DFT results

PBE gives RuCo3Si8 (Cmmm) (at 5 GPa) a maximum distance from Co to its first-shell neighbors of 2.339 angstrom and a ΔV/V of -2.621 %. PBEsol predicts that CoNi3Si8 (Pmmm) (at 10 GPa) has a maximum distance from Co to its first-shell neighbors of 2.271 angstrom and a ΔV/V of -5.207 %. PBEsol predicts that VCoSi (Amm2) (+3% biaxial strain in the (001) plane) has a maximum distance from Co to its first-shell neighbors of 2.731 angstrom and a perpendicular strain ε⊥ along the (001) normal of -1.904 %. PBEsol predicts that MnCoNi₂ (Pmmm, no. 47) (ε_[001] = -1%, uniaxial) has a maximum distance from Co to its first-shell neighbors of 2.461 angstrom and an average transverse strain of 0.240 %. PBE gives FeCoPtNi (Pmmm) (at 6 GPa) a maximum distance from Co to its first-shell neighbors of 2.591 angstrom and a ΔV/V of -2.711 %. r2SCAN gives Na₂CoSnO₄ (C2/m, no. 12) ((001) biaxial strain, ε = -1%) a maximum distance from Co to its first-shell neighbors of 2.232 angstrom and a perpendicular strain ε⊥ along the (001) normal of 0.637 %. PBE gives CoNiSi₂ (Pmn2₁, no. 31) ((100) biaxial strain, ε = +1%) a maximum distance from Co to its first-shell neighbors of 2.749 angstrom and a perpendicular strain ε⊥ along the (100) normal of -1.722 %. PBE predicts that CoNi₃B₂ (Fmm2, no. 42) (ε_[001] = -1.5%, uniaxial) has a maximum distance from Co to its first-shell neighbors of 2.716 angstrom and an average transverse strain of 0.454 %.